Task: estimate the PBEsol result for the band of the antisymmetric C-H stretch of CH3 bonded to Si (the lower in wavenumber of 2 such; one mode per cell) at the reacting site after the step O-H* + O-SiMe2(NMe2)* → (O)2SiMe2* + HNMe2 (earlier: SiMe2(NMe2)2 binds at O-H and loses NMe2 as HNMe2) on amorphous InGaZnO$_4$ slab bearing 6.9 OH per square nanometer of surface (1.2 nm² surface cell) (remark: not checked against measurements; one small patch, and a learned potential made the glass; the product may have lower forms; rough, from few k-points).
Answer: IR band intensity per simulation cell (sum over both field directions parallel to the surface) 8.9 km/mol